Calculated properties

Calculations on Mg(Ga)-v(Ga) in β-Ga₂O₃ (space group C2/m, #12) (on a 4-coordinated Ga (⟨Ga–O⟩ = 1.84 Å) and a 6-coordinated Ga (⟨Ga–O⟩ = 2.00 Å), M = 1 μB (q = +1) and 2 μB (q = 0), metastable structure at q = +1, 0) with HISS + one-dimensional multiphonon theory with HSE06 coupling (remark: the same atoms are lower as another defect; may be a broken-symmetry spin state; one charge is never the lowest (negative U); the pair isn't bound at some charges; the host also self-traps holes; from an extrapolated curve; such values missed their lab check badly, and real capture can be far faster) yield a σp(T = 300 K) for direct multiphonon capture of a hole at a defect of charge 0 of 2.3e-15 cm².

With HSE06 ΔSCF on r²SCAN+rVV10 geometries, we obtain for a C atom (in C6H19N3OTa; bonded to 3 H and N; one of 6 alike) of the adsorbed product of the step O-Ta(NMe2)4* + H2O → O-Ta(NMe2)3(OH)* + HNMe2 (earlier: Ta(NMe2)5 binds at O-H and loses NMe2 as HNMe2) on hydroxyl-covered monoclinic HfO₂(1̄11) with OH densities of 2.3 nm⁻² (terminal) and 2.3 nm⁻² (bridging) (0.76 nm⁻² coverage) (remark: its lab check passed, but had no case like this; the product may have lower forms) a C 1s BE (vs. E_vac of the adsorbate-free surface, one-point calibration to experiment) of 290.53 eV.

With r²SCAN ΔSCF on r²SCAN+rVV10 geometries, we obtain for a C atom (in C2H6Al; bonded to 3 H and Al, and to Ir of the surface) of the adsorbed product of the step AlHMe2 → AlMe2* + H* on clean Ir(111) surface (0.98 nm⁻² coverage) (remark: its lab check passed, but had no case like this; the product may have lower forms) a C 1s core-level binding energy relative to EF (calibrated against one experimental peak) of 283.59 eV.

Calculations on the reaction HCOOH* → HCO* + OH* on Ru(0001) precovered with 1.3 dmbd per nm² (1.59 nm² cell, dmbd: 2,3-dimethylbutadiene) with rev-vdW-DF2 (remark: this method missed its lab check on clean surfaces' barriers; any barrier to entering the layer is left out) yield a TS energy vs. gas-phase reactant of -0.62 eV.

Calculations on the W knock-on in WSe₂ (2H phase, Se coordination 6, 150 atoms, 0 K, r2SCAN+rVV10 a and c, recoil ~3° from the direction opposite one bond, 42° from the nearest bond, polar angle 47° from c, impact parameter 1.4 Å relative to the Se atom 3.9 Å ahead, one trajectory, recoil energy 24.8 eV) with PBEsol on r²SCAN geometries (remark: not checked against measurements; run without spin, though a magnetic state lies lower) yield an excess energy of the relaxed damaged cell over the undamaged cell of 9.46 eV.

With DLPNO-CCSD(T)/CBS//B3LYP-D4 plus ωB97M-V/SMD solvation, we obtain for the aqueous cleavage of the Si-O bond of Si(OH)F2-OH by two HF (associative mechanism, 3 additional explicit waters, preformed etchant complex at 1 mol/L) (remark: this method missed its lab check; in ωB97M-V/SMD it lies below a neighboring minimum, so is no barrier from that side) a ΔG(separated reactants → TS2) at 25 °C (H transfer) of 11.0 kJ mol⁻¹.

Calculations on an isolated NO molecule on unsupported graphene with a V6 pore (one hexagon removed) terminated by 6 H atoms, one per edge atom with r²SCAN+rVV10 (remark: r2SCAN+rVV10 missed its lab check on the few such cases measured; a lower site may be missing) yield a through-plane migration barrier (physisorbed state → TS) of 1.43 eV.

With r2SCAN meta-GGA, we obtain for Zr on Mg's site in MgO (space group Fm-3m) (net spin 0 μB at charge +2 and 1 μB at charge +1) a ΔQ in the one-dimensional configuration coordinate diagram (+2/+1) of 1.09 amu^½ Å and a ΔR_max between charge states +2 and +1 of 0.10 Å.

Calculations on a Zn atom (bonded to 3 O; to 4 O without the defect; 3.75 Å from the defect) at an O vacancy holding two H (charge 0; as two H on metals; the missing O was bonded to 1 Ga and 3 Zn; nearest metals Zn at 2.0 Å, Ga at 2.2 Å, Zn at 2.3 Å, Zn at 2.3 Å and Ga at 3.3 Å) in amorphous Ga-Zn-O with Ga:Zn = 1:2 with HSE06 on r²SCAN geometries (remark: such values missed their lab check; a learned potential made the glass) yield a ⁶⁷Zn quadrupole coupling constant (C_Q) of 55.8 MHz.

With rev-vdW-DF2, we obtain for the band of the bend of OH bonded to Hf and Si (one mode per cell) at the reacting site after the step La-O-H* + HfCl4 → La-O-HfCl3* + HCl (earlier: LaCp3 binds at O-H and loses Cp as CpH, then H2O replaces the grafted group's Cp with OH, releasing CpH (twice)) on (101) surface of α-cristobalite SiO₂ with 4.9 Q³ silanols/nm² (slab model with a cell area of 1.6 nm²) (remark: such values missed their lab check in r2SCAN+rVV10; the product may have lower forms) a harmonic vibrational frequency of 1056 1/cm.

With G0W0@ωB97X-D3(BJ)//ωB97X-D3(BJ), we obtain for gaseous HfO2 (name: hafnium dioxide) (remark: not checked against measurements) an ionisation energy of occupied level 1, counted from the highest, degenerate levels grouped of 9.1 eV, an ionisation energy of occupied level 2, counted from the highest, degenerate levels grouped of 10.1 eV, an ionisation energy of occupied level 3, counted from the highest, degenerate levels grouped of 10.2 eV, an ionisation energy of occupied level 4, counted from the highest, degenerate levels grouped of 10.7 eV, an ionisation energy of occupied level 5, counted from the highest, degenerate levels grouped of 10.8 eV and an ionisation energy of occupied level 6, counted from the highest, degenerate levels grouped of 11.3 eV.

Calculations on the reaction O-H* + O-AlMe(OiPr)* → (O)2Al(OiPr)* + CH4 (later ligand exchange; following O-H* + AlMe2(OiPr) → O-AlMe(OiPr)* + CH4; the grafted Al is bonded to one O and one OH of the surface) on OH-functionalized Si(100)-(2×1) with one OH/H pair on each dimer, identically oriented throughout the row (computational cell spanning 1.18 nm^2) with RPBE//r²SCAN+rVV10 (remark: not checked against measurements) yield a ΔE_rxn (to separated products) of -0.86 eV, a ΔE to the adsorbed products (before desorption) of -0.75 eV and a desorption energy of the gaseous byproduct of -0.12 eV.